Simulation summary

Compound, Space group, Method, Elastic stiffness c44 [GPa], ν_H, Longitudinal acoustic velocity (polycrystalline average) [km s⁻¹], Polycrystalline transverse sound velocity [km s⁻¹], Debye characteristic temperature from elastic data [K]
tetragonal NiPt2Pd, #123, EAM (force field), 79.80, 0.387, 4.311, 1.853, 260.7
cubic Zr2WAu, #225, HSE06 hybrid DFT, 66.05, 0.343, 4.421, 2.161, 270.8